orthorhombic MgBaGe in Pnma
functional: WC
remark: doubtful: it includes the strain energy of another functional's geometry
heat of formation: -0.62 eV atom⁻¹

monoclinic Sn<sub>2</sub>Au<sub>3</sub>AgPd<sub>6</sub> in Cm
functional: PET-MAD-S 1.6 (machine-learned potential)
heat of formation: -0.30 eV atom⁻¹

tetragonal LiPd<sub>2</sub>Pt in P4/mmm
functional: PBEsol
heat of formation: -0.29 eV atom⁻¹

rhombohedral Ga<sub>2</sub>In<sub>3</sub>B<sub>2</sub>N<sub>7</sub> in R3m
functional: r2SCAN
remark: doubtful: two programs disagree under PBEsol
heat of formation: -0.09 eV atom⁻¹

orthorhombic In<sub>2</sub>S<sub>2</sub>Te in Immm
functional: PBEsol+D3(BJ)
remark: doubtful: it includes the strain energy of another functional's geometry
heat of formation: -0.41 eV atom⁻¹

tetragonal CGe<sub>2</sub>Si<sub>5</sub> in I-42m
functional: PET-OMAD-S (machine-learned potential)
heat of formation: 0.09 eV atom⁻¹

Ga5N2AsSb2 in Cm
functional: r2SCAN+SOC
remark: doubtful: it includes the strain energy of another functional's geometry
heat of formation: -0.13 eV atom⁻¹

orthorhombic AgLaSrSeTe<sub>2</sub> in Cmcm
functional: HSE06
heat of formation: -1.57 eV atom⁻¹